First-principles data

CsPbYO3 (P21/m)
functional: r2SCAN+rVV10
shortest Pb–O distance: 2.19 Å
shortest Y–O distance: 2.26 Å
shortest Cs–O distance: 2.98 Å

Ba3ZnSb2O9 (P63/mmc)
functional: r2SCAN meta-GGA
shortest Sb–O distance: 1.93 Å
shortest Zn–O distance: 2.11 Å
shortest Ba–O distance: 2.93 Å

Ba4Cu (Cmce)
functional: r2SCAN+rVV10
shortest Ba–Cu distance: 3.22 Å

BaSrTi2O6 (I4mm)
functional: r2SCAN meta-GGA
shortest Ti–O distance: 1.85 Å
shortest Sr–O distance: 2.72 Å
shortest Ba–O distance: 2.77 Å

LaTe2 (lanthanum ditelluride) (P4/nmm)
functional: r2SCAN+rVV10
smallest tellurium–tellurium separation d_min: 3.22 Å
shortest La–Te distance: 3.32 Å

Hf2NiP (P21/m)
functional: r2SCAN meta-GGA
shortest Ni–P distance: 2.28 Å
shortest Hf–Ni distance: 2.65 Å
shortest Hf–P distance: 2.68 Å

Ruddlesden-Popper Sr2TiO4 (I4/mmm)
functional: r2SCAN meta-GGA
shortest Ti–O distance: 1.94 Å
shortest Sr–O distance: 2.48 Å

Al2P2Se6 (R3)
functional: r2SCAN+rVV10
shortest P–Se distance: 2.26 Å
smallest phosphorus–phosphorus separation d_min: 2.30 Å
shortest Al–Se distance: 2.48 Å

cubic ReO3 (Pm-3m)
functional: r2SCAN meta-GGA
shortest Re–O distance: 1.87 Å

ordered Mg0.8Cd0.2S (P3m1)
functional: r2SCAN meta-GGA
shortest Mg–S distance: 2.45 Å
shortest Cd–S distance: 2.52 Å

AsSeBr (P21/m)
functional: r2SCAN+rVV10
shortest As–Se distance: 2.49 Å
shortest As–Br distance: 2.83 Å

La3Se4 (I-43d)
functional: r2SCAN+rVV10
shortest La–Se distance: 3.06 Å

TiNbO4 (Cm)
functional: r2SCAN meta-GGA
shortest Nb–O distance: 1.89 Å
shortest Ti–O distance: 1.91 Å

Y3ZrN4 (Cmmm)
functional: r2SCAN meta-GGA
shortest Zr–N distance: 2.31 Å
shortest Y–N distance: 2.40 Å

Ba2RhIr (R3m)
functional: r2SCAN+rVV10
shortest Rh–Ir distance: 2.53 Å
shortest Ba–Ir distance: 3.28 Å
shortest Ba–Rh distance: 3.28 Å

K2Hg2PtCl8 (C2/m)
functional: r2SCAN+rVV10
shortest Pt–Cl distance: 2.31 Å
shortest Hg–Cl distance: 2.34 Å
shortest K–Cl distance: 3.25 Å

Ti2AlN (R3m)
functional: r2SCAN meta-GGA
shortest Ti–N distance: 2.07 Å
shortest Ti–Al distance: 2.82 Å

IrO3 (iridium trioxide) (R-3c)
functional: r2SCAN meta-GGA
shortest Ir–O distance: 1.90 Å

USeCl (P-1)
functional: r2SCAN+rVV10
shortest U–Cl distance: 2.89 Å
shortest U–Se distance: 2.93 Å

Cs2Ge2Se5 (C2/c)
functional: r2SCAN+rVV10
shortest Ge–Se distance: 2.26 Å
shortest Cs–Se distance: 3.50 Å

Ca2FeAlPO3 (P4/nmm)
functional: r2SCAN meta-GGA
shortest Al–O distance: 1.79 Å
shortest Ca–O distance: 2.26 Å
shortest Fe–P distance: 2.27 Å

Sr6NiRh (C2/m)
functional: r2SCAN+rVV10
shortest Sr–Rh distance: 2.93 Å
shortest Sr–Ni distance: 2.95 Å

C10H8Cl2N2OPb (C2)
functional: r2SCAN+rVV10
shortest H–C distance: 1.08 Å
shortest N–O distance: 1.31 Å
shortest N–C distance: 1.34 Å
smallest carbon–carbon separation d_min: 1.37 Å
shortest Pb–O distance: 2.51 Å
shortest H–Cl distance: 2.53 Å

Zn2GaPN4 (I-4)
functional: r2SCAN meta-GGA
shortest P–N distance: 1.66 Å
shortest Ga–N distance: 1.93 Å
shortest Zn–N distance: 2.02 Å